Calculated properties

With rVV10, we obtain for SbBN2 (space group C2/m) (+2.4% equibiaxial strain in (100), other strain components zero) (remark: doubtful: the gap is so narrow that the bands may be inverted) a mh* (harmonic average over directions) of 0.606 m0. Calculations on ordered Ge0.5Sn0.5O2 (space group P2_1) with DFT (PBE) yield an average volume per atom of 17.2 Å3/atom. Calculations on Sn3SiGe4 (space group P3m1) (+1% uniaxial strain along [0001]) with GFN1-xTB (tight binding) yield a strain-induced change in total energy of 0.800 meV/atom and an applied uniaxial stress (σ > 0 for tension) of 0.788 GPa. With MACE-MPA-0 (machine-learned potential), we obtain for YInGa2O6 (space group R3) an average volume per atom of 11.7 Å3/atom. Calculations on B2NP (space group R3m) ((0001) biaxial strain, ε = -0.75%) with PET-OMAD-S (machine-learned potential) yield a lowest zone-centre optic mode frequency (negative when imaginary) of 284.2 1/cm. Calculations on K4CdAs2 (space group R-3m) with PET-OMat-S (machine-learned potential) yield a formation energy per atom of -0.43 eV/atom. Calculations on Pb2ZrSnO6 (space group P4mm) with SevenNet-l3i5 (machine-learned potential) yield a total-energy difference E − E_P4/mmm of -27.64 meV/atom. Calculations on InLiH2F2 (space group R3m) (8 GPa) with DFT (PBEsol) yield a cell length a of 3.793 Å, a length of lattice vector c of 13.95 Å, a mass per unit volume of 4.638 g/cm3, an average distance from each atom to its closest neighbor of 1.849 Å, a min. In–1NN distance of 1.726 Å and a first-shell In bond distance (max.) of 1.726 Å. Calculations on Fe3Ni5 (space group Pmm2) ((001) biaxial strain, ε = +1%) with MEAM (force field) yield a strain-induced change in total energy of 2.044 meV/atom and an avg. in-plane stress (+ = tension) of 2.865 GPa. Calculations on TaNbO5 (space group Pm) with DFT (PBE) yield a calculated lowest direct bandgap of 2.423 eV. With MACE-MPA-0 (machine-learned potential), we obtain for AuCu3Sn4 (space group P2/m) a formation energy per atom of -0.06 eV/atom. Calculations on PbCdSSe (space group R3m) with PET-OMat-S (machine-learned potential) yield a formation energy per atom of -0.47 eV/atom. Calculations on MnCoNi6 (space group P4/mmm) with DFT (r2SCAN) (remark: doubtful: it includes the strain energy of another functional's geometry) yield a formation energy per atom of -0.10 eV/atom. With DFT (PBE), we obtain for In2GaP3 (space group P3m1) (-1% biaxial strain in the (0001) plane) a cell length a of 4.065 Å, a length of lattice vector c of 10.14 Å, a mass per unit volume of 4.491 g/cm3, an average distance from each atom to its closest neighbor of 2.467 Å, a min. Ga–1NN distance of 2.378 Å and a first-shell Ga bond distance (max.) of 2.460 Å. Calculations on Cu2InAlO4 (space group P-3m1) with DFT (PBE) (remark: doubtful) yield a static εr of 9.9. Calculations on GaAl7As8 (space group C2/m) (-2.25% uniaxial strain along [100], other dimensions held) with PET-OMAD-S (machine-learned potential) yield a strain-induced change in total energy of 4.580 meV/atom and an applied uniaxial stress (σ > 0 for tension) of -3.740 GPa. Calculations on Zr3GeO8 (space group Amm2) with DFT (PBEsol) yield a lowest zone-centre optic mode frequency (negative when imaginary) of 24.69 1/cm. Calculations on ordered Hg0.8Zn0.2S (space group R3m) ((10-10) biaxial strain, ε = -0.8%) with Stillinger-Weber (force field) yield a strain-induced change in total energy of 1.100 meV/atom and an avg. in-plane stress (+ = tension) of -0.929 GPa. Calculations on PtMg2 (space group Fm-3m) with PET-OMat-S (machine-learned potential) (remark: without LO-TO splitting) yield a highest optical phonon frequency at Γ of 268 1/cm. With PET-OMat-S (machine-learned potential), we obtain for GaB2N2As (space group P3m1) a formation energy per atom of -0.06 eV/atom. Calculations on Ag3In3SnSb (space group Pmm2) (uniaxially strained by +2.4% along [010], zero transverse strain) with DFT (r2SCAN) yield a D(E) averaged from about 0.2 eV below to about 0.2 eV above EF of 0.359 states/eV per atom. Calculations on Cd2ZrTiO4S2 (space group I4mm) with hybrid DFT (HSE06) yield a calculated lowest direct bandgap of 2.431 eV. Calculations on In2GaSe3 (space group C2/m) (-3% biaxial strain in the (001) plane) with DFT-LDA yield an average volume per atom of 24.6 Å3/atom. Experiment gives MgO (periclase, Fm-3m) a transverse speed of sound of 6.05 km/s (298 K, isotropic aggregate (VRH)). Experiment gives unstrained MgO (periclase, Fm-3m) a Debye temperature of 936 K (from elastic constants, from room-temperature mean sound velocity). Experiment gives unstrained MgO (rock salt, Fm-3m) a Poisson's ratio of 0.182 (298 K, Hill average of single-crystal elastic constants, ultrasonic pulse) and a longitudinal speed of sound of 9.699 km/s (298 K, Hill average of single-crystal elastic constants, ultrasonic pulse). With PET-OMat-S (machine-learned potential), we obtain for B4 MgO (in the ZnO lattice) an elastic stiffness constant C44 of 54.31 GPa, a ν_VRH of 0.280, a longitudinal wave speed cL in a polycrystal of 8.179 km s⁻¹, a transverse wave speed cT in a polycrystalline solid of 4.522 km s⁻¹ and a Debye temperature (elastic) of 647.9 K.